compound; space group; theory; result
Tc2HfO6; C2/m; r2SCAN; "maximum on-site magnetic moment 1.28 μB; magnetisation μ_0M 0.00 T"
IrPdLa2O6; P21/c; r2SCAN; E_form -2.26 eV/atom
CoCrLaSi2; P4/nmm; PBEsol; "shear modulus μ 68 GPa; elastic modulus (E) 172 GPa"
MnGeO4; Pmma; r2SCAN; "shear modulus μ 137 GPa; elastic modulus (E) 349 GPa"
CdCuO2; P21/m; DFT (HSE06); HSE06 starting-point band gap for G0W0 1.85 eV
Ti5Si4; P41212; r²SCAN+DMFT at 600 K with a fixed double counting, paramagnetic; "DMFT-calculated electronic gap of the paramagnet 0.0 eV; ratio of the DMFT effective mass to the band mass 1.16; Sommerfeld parameter γ per f.u. in dynamical mean-field theory (DMFT) 14.6 mJ/(mol K²); largest DMFT instantaneous on-site magnetic moment (z component) 1.63 μB; largest long-lived local moment along one axis in paramagnetic DMFT 0.12 μB"
Hf2TaMoMn5; R-3m; r2SCAN; V/N 15.4 Å3/atom
AlCo5Si2; Immm; r2SCAN; B_0 215 GPa
Rb2NH2Cl; Cmcm; r²SCAN+rVV10; "density ρ 3.19 g/cm³; energy above the lowest-energy combination of other phases -2 meV atom⁻¹; cohesive energy E_c 3.13 eV/atom"
MgBeS2; Pmn21; r²SCAN+rVV10; V/N 15.9 Å3/atom
VNbO5; P42/m; DD-r²SCANH with spin-orbit coupling; calculated band-gap energy 3.78 eV
Ni3CuAl3Si5; R3m; r2SCAN; "shear modulus μ 79 GPa; elastic modulus (E) 201 GPa"